Computed values

tribarium silicate (I4/mcm), element: O, face: (1 0 0) by DFT-r2SCAN => energy to create one oxygen vacancy on a crystal facet 5.97 eV
Rb5O2 (C2/m) by r²SCAN+rVV10 => enthalpy of formation -0.93 eV atom⁻¹
Ta₇Cr (R3̄m) by DFT-r2SCAN => bulk modulus B 185 GPa
InTe₂Se (P2₁/m) by rev-vdW-DF2 => magnetic moment 0.00 μB/atom
LaRuGa2 (Cmcm) by r²SCAN+rVV10 => theoretical density 8.01 g cm⁻³, E_hull (compound itself excluded from the hull) 53 meV atom⁻¹, E_coh per atom 4.84 eV atom⁻¹, density of states at the Fermi energy 0.39 per eV per atom
Zr₄MnCu (I422) by DFT-r2SCAN => volume 19.6 Å3/atom
LaMn₆Sn₆ (P6/mmm) by DFT-r2SCAN => enthalpy of formation -0.19 eV atom⁻¹
GdV₂O₄ (Pnma) by r²SCAN+rVV10 => volume 10.8 Å3/atom
(001)-oriented CuGeAs₂ surface (I4̄2d) by RPBE => RPBE molecular adsorption energy of O₂ -0.78 eV
LuBi15V16O64 (I-4m2), no spin by DFT-r2SCAN => theoretical density 6.26 g cm⁻³, E_coh per atom 5.26 eV atom⁻¹
FeCo3 (Pm-3m) by DFT-r2SCAN => theoretical density 8.73 g cm⁻³, E_hull (compound itself excluded from the hull) 97 meV atom⁻¹, E_coh per atom 4.72 eV atom⁻¹, density of states at the Fermi energy 0.54 per eV per atom
Cd₄BeS₅ (I4̄) by HSE06 with spin-orbit coupling where it matters, averaged at 300 K, over all directions => ⟨mh*⟩ (HSE06) 1.05 m_0